Computed values

A surface Cu atom (bonded to 11 Cu; 1.1 Å below the surface's top heavy atom; one of 12 alike) of clean Cu(110) surface was studied in PBEsol ΔSCF on r²SCAN+rVV10 geometries, where its binding energy of the Cu 2p3/2 photoemission line (zero at the Fermi level, calibrated using one measured line) equals 932.71 eV and its Cu 2p3/2 binding energy shift relative to the substrate peak equals -0.10 eV.